Simulation summary

Task: estimate the DFT (r2SCAN) result for Hf4Sr3N7 (P21/m, No. 11).
Answer: mean atomic volume 13.9 Å³/atom

Q: What does DFT (r2SCAN) give for Ag2Ir4Sc5K (P4/mmm, No. 123)?
A: The mean atomic volume is 18.8 Å³/atom.

Q: What does DFT (r2SCAN) give for Sc2Hf3N6 (C2/m)?
A: The mean atomic volume is 12.5 Å³/atom.

Q: What does DFT (r2SCAN) give for SrGeF6 (R-3, No. 148)?
A: The mean atomic volume is 12.3 Å³/atom.